Simulation summary

PBE run on Fe2MgF6 (C2/m) finished: enthalpy of formation = -2.44 eV/atom
r²SCAN run on NaGeTaO5 (C2/c) finished: enthalpy of formation = -2.50 eV/atom
r²SCAN run on Al2BeMg (Cmcm) finished: enthalpy of formation = 0.03 eV/atom
PBE run on samarium vanadate (I41/amd) finished: enthalpy of formation = -3.02 eV/atom
r²SCAN run on NiZr2SiP (P63/mmc) finished: enthalpy of formation = -1.17 eV/atom
r²SCAN+rVV10 run on Ra2Fr3SbBr4 (R-3m) finished: enthalpy of formation = -1.83 eV/atom
r²SCAN run on PdMnRbF6 (I-4m2) finished: enthalpy of formation = -2.42 eV/atom
r²SCAN run on ReTiLaNaO6 (P21) finished: enthalpy of formation = -2.77 eV/atom
r²SCAN+U run on K3Sc2V2F13 (I4/mmm) finished: enthalpy of formation = -3.54 eV/atom
r²SCAN+rVV10 run on RuMnCl6 (C2) finished: enthalpy of formation = -1.14 eV/atom
r²SCAN run on PdUSb2 (P4/nmm) finished: enthalpy of formation = -0.65 eV/atom
r²SCAN+rVV10 run on BiAlBr6 (P-1) finished: enthalpy of formation = -1.03 eV/atom
r²SCAN run on B5SeS4 (C2/m) finished: enthalpy of formation = -0.42 eV/atom
r²SCAN+U run on Cd5Ni2O8 (Immm) finished: enthalpy of formation = -1.16 eV/atom
r²SCAN run on AuCs2N3 (P4/mmm) finished: enthalpy of formation = -0.23 eV/atom
r²SCAN run on 2-manganese tetraphosphide finished: enthalpy of formation = -0.35 eV/atom
PBE run on chromium arsenate (P21/c) finished: enthalpy of formation = -1.48 eV/atom [experimental value: CrAsO4 (phase not stated): formation enthalpy = -1062.1 kJ/mol (298.15 K)]
r²SCAN+U+rVV10 run on W3FeLiCl12 (P312) finished: enthalpy of formation = -1.19 eV/atom
r²SCAN run on Mn2P3 (Pcca) finished: enthalpy of formation = -0.33 eV/atom
PBE run on LuO2H (P63/mmc) finished: enthalpy of formation = -2.52 eV/atom
PBE run on Cu3OsHf4 (Im-3m) finished: enthalpy of formation = -0.26 eV/atom
r²SCAN run on Fe2SrO4 (Cmcm) finished: enthalpy of formation = -2.05 eV/atom
r²SCAN+U+rVV10 run on MoHCl2 (Cmcm) finished: enthalpy of formation = -0.72 eV/atom
r²SCANh run on KUVO6 (Cmme) finished: enthalpy of formation = -2.92 eV/atom